Calculated properties

ωB97M-V/SMD//B3LYP-D4 with no outer waters gives aqueous-phase [Mn(C3H4N2)2(H2O)4]2+ (octahedral, sextet, ligand bound by 2 ring N, protonated at ring N ×2; ligand, in any protonation state: imidazole) a lowest Wiberg bond order from Mn to the ligand's ring N of 0.20, a highest Wiberg bond order from Mn to the ligand's ring N of 0.21, a lowest Wiberg bond order from Mn to water of 0.13 and a highest Wiberg bond order from Mn to water of 0.14.